Crystal; Symmetry; Case; Theory; Remark; Result
isolated Ir adatom at a close-packed step edge of W(110); -; -; RPBE; the same calculation in r2SCAN+rVV10 missed its lab check on metal adatoms; adsorption energy at the step's foot, from the free atom (negative if bound) -7.105 eV
F/a-Al2O3 at 7.2 F atoms nm⁻²; -; F atom (bonded to B) of intact adsorbed BF3, coverage = 0.90/nm2; HSE06 ΔSCF on r²SCAN+rVV10 geometries; "not checked against measurements; one small patch, and a learned potential made the glass; the surface is metastable, as it has a lower form; a bond of the surface opens"; core-level F 1s binding-energy shift (relative to F bonded to B in gaseous BF3) -2.14 eV
α-quartz SiO2(0001) with 9.7 geminal silanols per nm²; -; "etch step (*O)Si(OH)3 + H2O(g) → *OH + Si(OH)4(g) (H2O breaking the last Si-O back bond; once the site has reacted with 1 H2O), 1.44 nm² cell"; transition-state theory on rev-vdW-DF2//r²SCAN+rVV10; "r2SCAN+rVV10 missed its lab check on barriers; a higher saddle may lie on the way; the products lie above the transition state"; "log10 of the rate of crossing the barrier in s⁻¹ (from the gas at 1 Torr, per free site, 25 °C) -11.0; log10 of the rate of crossing the barrier in s⁻¹ (from the gas at 1 Torr, per free site, 250 °C) -5.7; log10 of the rate of crossing the barrier in s⁻¹ (from the gas at 1 Torr, per free site, 600 °C) -2.9; log10 of the rate constant of crossing the barrier in s⁻¹ (from the adsorbed state, 25 °C) -9.9; log10 of the rate constant of crossing the barrier in s⁻¹ (from the adsorbed state, 250 °C) -0.4; log10 of the rate constant of crossing the barrier in s⁻¹ (from the adsorbed state, 600 °C) 4.5"
GaSb; F-43m, #216; Frank partial at the edge of an interstitial-type faulted loop, b = 1/3⟨111⟩, line direction ⟨110⟩, stacking fault on (111), lowest-energy core structure found, dislocation dipole array with core separation 22 Å; dielectric-dependent r²SCAN hybrid on r²SCAN geometries; "the same calculation in HSE06 missed its lab check; the cell has little or no gap, so it may not be converged; an electronic state is unsure"; "highest filled level above the bulk valence band (over both cores, with a bulk gap of 0.7 eV) 0.17 eV; lowest empty level above the bulk valence band (over both cores, with a bulk gap of 0.7 eV) 0.34 eV"
appearance of Cl⁺ from gaseous GaCl3(C2H4) under electron impact (co-products: GaCl2(C2H4) + 2 e⁻); -; -; B2GP-PLYP-D3(BJ)//ωB97X-D3(BJ); not checked against measurements; thermochemical threshold energy at 0 K 17.01 eV
Pt; Fm-3m; adsorbed atomic H on the (111) surface, unreconstructed, with the B step (close-packed, with a triangular microfacet), on the vicinal (332) surface with terraces 12.8 Å wide, one H per 8.3 Å of step, with H at the step, in an hcp hollow, bonded to 1 Pt of the step's edge and 2 Pt of the terrace; GGA-PBEsol; not checked against measurements; energy relative to its best terrace site 0.04 eV
bare Cu(111) surface; -; ordered monolayer of the phosphonic acid C12H11O3P (R-PO(OH)2 → RPO3H* + ½ H2, R = biphenyl-4-yl), molecular coverage 5.21 nm⁻², 2 per periodic cell; rev-vdW-DF2; "this kind of calculation missed its lab check; such changes were mostly too negative"; change in work function on coating -1.38 eV
CH3N(CH3)CH2CN(CH)CH3 on Al/Co-terminated CoAl(110); -; -; rev-vdW-DF2; -; "shortest bond from adsorbate C to surface Co 1.81 Å; shortest bond from adsorbate N to surface Al 2.22 Å; longest C-N bond length within the adsorbate 1.49 Å; C-C bond length within the adsorbate 1.52 Å"
gaseous TeMe(CF3)⁺; -; doublet, cation of: methyl(trifluoromethyl)tellurium; ωB97X-D3(BJ); -; "Hirshfeld charge on the Te atom 0.71 e; Hirshfeld charge on the methyl ligand 0.18 e; Hirshfeld charge on the trifluoromethyl ligand 0.11 e; Hirshfeld spin population on the Te atom 0.91; Hirshfeld spin population on the methyl ligand 0.06; Hirshfeld spin population on the trifluoromethyl ligand 0.03"
gamma′-AlPt3; -; cell and coordinates from the r²SCAN meta-GGA; r²SCAN + spin-orbit coupling + Boltzmann transport with a constant mean free path; "the same calculation in r2SCAN missed its lab check; the lattice has imaginary phonons at 295 K in one or more functionals"; "apparent carrier density from the size of the mean Hall coefficient at 295 K 2.87 ×10²² cm⁻³; Hall mobility at 295 K per nm of mean free path 1.88 cm²/(V s)"
TiCl4 on AlN(0001) with the top Al atoms 75% NH2- and 25% NH3-covered; -; undissociated, 1.00 molecules/nm²; RPA+rSE@PBEsol//r²SCAN+rVV10; "not checked against measurements; the slab has an unscreened polarization field"; adsorption energy (negative if bound) -0.51 eV
ordered In0.75Al0.25As; P-43m, #215; F at the As position, alloy with an ordered atomic arrangement; r²SCAN+rVV10 with HSE06 band edges; spin-orbit coupling matters here, and is left out; "transition level above valence band (+2/0) 0.37 eV; transition level below conduction band (+2/0) 0.66 eV"
the gas-phase dissociative ionization e⁻ + Hf(EtCp)(NMe2)2 → Hf(NMe2)2⁺ + EtCp + 2 e⁻; -; -; ωB97M-V//ωB97X-D3(BJ); not checked against measurements; thermochemical threshold energy at 0 K 10.05 eV
perovskite BaTiO3; -; (111) film at +2% biaxial strain, space group Cm, pseudocubic axes a ≤ b ≤ c; DFT-LDA; the same calculation in PBEsol on the r2SCAN+rVV10 structure missed its lab check; "optical permittivity along a 5.92; optical permittivity along b 5.93; optical permittivity along c 5.94"
Cu(acac)2 adsorbed on Al-terminated θ-CuAl2(001) precovered with 5.5 C2H5 per nm²; -; 1.83 nm² cell, acac: acetylacetonate; rev-vdW-DF2; "the surface itself rearranges; it may split as it lands"; "longest C-C bond length within the adsorbate 1.51 Å; longest Cu-O bond length within the adsorbate 1.93 Å; C-O bond length within the adsorbate 1.28 Å"
single B_Ru defect on a site 3.9 Å under the stepped (10-15) surface of Ru; -; -; rev-vdW-DF2; this method missed its lab check on pure metals; substitution energy (B taken from gaseous BH3 minus 3/2 H2, Ru returned to solid Ru) 0.89 eV
amorphous phase of InGaZnO4 (270 K/ps quench); -; "O atom (bonded to 1 In, 1 Ga and 1 Zn; 3.59 Å from the defect) at interstitial H (charge +1; as a hydroxyl; nearest metals Ga at 2.3 Å, Zn at 2.5 Å, Zn at 2.7 Å, In at 2.8 Å and In at 3.5 Å)"; HSE06 on r²SCAN geometries; "such values missed their lab check; a learned potential made the glass; includes a lasting rearrangement of the glass"; quadrupole coupling C_Q of ¹⁷O 4.33 MHz
CH3CH2C(O)CHCHCHCHCH* → CH3CH2C(O)CHCHCCHCH* + H* on Mo(110); -; -; r²SCAN+rVV10//rev-vdW-DF2; not checked against measurements; reaction energy (each species adsorbed separately) -0.55 eV
Ti; P63/mmc, #194; Ag substituting for Ti at an ⟨a⟩-type edge dislocation on the prismatic plane, b = 1/3⟨11-20⟩, ξ ∥ [0001], gliding on (1-100), periodic images of the defect 9.2 Å apart along the line; RPBE on PBEsol geometries; the same calculation in r2SCAN missed its lab check in other metals; binding energy to the dislocation (positive if they attract) 0.32 eV
monoclinic ZrO2; -; C in an interstitial position, charge +1, spin 1/2, about C1 symmetry, nucleus: C with 2 O at 1.40 Å and 2 Zr at 2.34 to 2.39 Å, part of the defect and with the most spin; DD-PBE0 on HSE06 geometries; this charge is never the stable one; "isotropic ¹³C hyperfine coupling a 107 MHz; axial ¹³C hyperfine coupling b (A∥ = a + 2b) 60.6 MHz; net spin on the atom (in its Voronoi cell) 0.560 electrons"
gas-phase reaction GeHI3 → GeI3 + H; -; -; a collision-limit estimate on CCSD(T)//PBE0-D3(BJ); not checked against measurements; "log10 of an upper bound on the high-pressure rate constant in s⁻¹ (200 °C) -16.2; log10 of an upper bound on the high-pressure rate constant in s⁻¹ (300 °C) -10.4; log10 of an upper bound on the high-pressure rate constant in s⁻¹ (400 °C) -6.4"
clean RuAl(110) surface; -; "surface Ru atom (bonded to H, 6 Al and 4 Ru, and to Si of the adsorbate; 0.1 Å above the adsorbate-free surface's top heavy atom; one of 2 alike) beside reacted SiH4 (split into SiH2 (on Ru) and 2 × H (on Ru)), coverage = 1.00/nm2"; r²SCAN+rVV10; other products may be lower; "bond length Ru-H 1.77 Å; shortest bond length Ru-Al 2.59 Å; longest bond length Ru-Al 2.66 Å; shortest bond length Ru-Ru 2.94 Å; longest bond length Ru-Ru 3.05 Å; bond length Ru-Si (to the adsorbate) 2.40 Å"
gas-phase reaction Ru(PhEt)(chd) → Ru(chd) + PhEt; -; PhEt: ethylbenzene, chd: 1,3-cyclohexadiene; rev-vdW-DF2//PBE0-D3(BJ); not checked against measurements; reaction enthalpy at 298 K 308.1 kJ/mol
the gas-phase dissociative electron attachment e⁻ + AlCl2(NEtMe) → AlCl2⁻ + NEtMe; -; -; ωB97M-V//ωB97X-D3(BJ); not checked against measurements; thermochemical threshold energy at 0 K 1.59 eV
an isolated pair of neutral C and Sn atoms; -; lowest electronic state found, spin-unrestricted; scalar-relativistic r²SCAN; -; "net number of unpaired spins (0.45 Å apart) 0.00; net number of unpaired spins (0.5 Å apart) 0.00; net number of unpaired spins (0.6 Å apart) 0.00; net number of unpaired spins (0.7 Å apart) 0.00; net number of unpaired spins (0.8 Å apart) 0.00; net number of unpaired spins (0.9 Å apart) 0.00"
the gas-phase dissociation CrO3 → CrO2 + O; -; -; B2GP-PLYP-D3(BJ)//ωB97X-D3(BJ); "not checked against measurements; the double hybrid and the other functionals disagree; spin-contaminated"; bond dissociation energy at 0 K 5.86 eV
bare (001) surface of C54-TiSi2; -; "surface Ti atom (bonded to 8 Si, and to Xe of the adsorbate; 0.1 Å below the adsorbate-free surface's top heavy atom) beside reacted XeF2 (split into Xe (on Ti) and 2 × F (on Ti)), coverage = 0.64/nm2"; RPBE ΔSCF on r²SCAN+rVV10 geometries; "its lab check passed, but had no case like this; the thin slab distorts; the surface is metastable, as it has a lower form; other products may be lower"; core-level Ti 2p3/2 binding-energy shift (relative to the substrate's own line) 0.32 eV
amorphous In-Zn oxide (In:Zn = 5:1); -; "O atom (neighbours In at 2.00 Å (which has 4 O), In at 2.03 Å (5 O), In at 2.19 Å (5 O); 3.04 Å from the defect) at an O vacancy (charge +2; the missing O was bonded to 1 In and 2 Zn; nearest metals In at 2.4 Å, Zn at 2.4 Å, Zn at 2.7 Å, In at 3.6 Å and In at 3.7 Å)"; HSE06 ΔSCF on r²SCAN geometries; "not checked against measurements; a learned potential made the glass; without the cell's charged background, about 0.2 eV higher per unit of positive charge"; core-level O 1s binding-energy shift (relative to its element's mean in the defect-free film) 0.63 eV
Al7BN8; Cm, #8; As at the Al position, ordered compound, not a random alloy, Wyckoff site 4b, 4 × N at d_avg = 1.90 Å; G0W0@r²SCAN + r²SCAN relaxation energies; "the host's gap may be too narrow; a doubtful quasiparticle; not converged with the cell's size; not checked against measurements"; transition level above valence band (+2/0) 3.50 eV
otherwise H-covered Si(110); -; band of the antisymmetric Si-Cl stretch of Cl bonded to Si (one mode per cell) at the reacting site after the step SiH2Cl2(g) → SiHCl2* + H* (at two bonded surface atoms (bare Si and bare Si)), 1.3 nm² cell; r²SCAN+rVV10; the product may have lower forms; "mean length of the stretching bonds 2.057 Å; Cartesian force constant between the bond's two atoms (along the bond) 14.3 eV/Å²"
all-amorphous ZrO2-on-Al2O3 stack; -; "O atom (bonded to 4 Zr at 2.10 to 2.43 Å; 1.1 Å into the amorphous ZrO2 from the interface) in a stack"; HSE06 ΔSCF; "atoms' shifts narrowly missed their lab check; one small model of the interface"; core-level O 1s binding-energy shift (relative to the mean line inside the amorphous ZrO2) 0.61 eV
La4As3; I-43d; r2SCAN structure; r²SCAN + Boltzmann transport with a constant mean free path; "this method missed its lab check; without dispersion, so weakly bound layers or chains may lie too far apart; the mean Hall coefficient's sign depends on the scattering that is assumed; the bands' parts of the mean Hall coefficient nearly cancel, so unequal scattering could change even its sign"; ordinary weak-field Hall coefficient at 295 K (negative if electron-like) -1.20 ×10⁻¹⁰ m³/C